First-principles data

Crystal & System & Functional & Remark & Lowest stable charge [e] \\
\hline
baddeleyite-type hafnium oxide & pair made of a F interstitial and C on the O site & HSE06 & C_O–F_i can rearrange into a lower defect; shallow levels aren't counted & -3 \\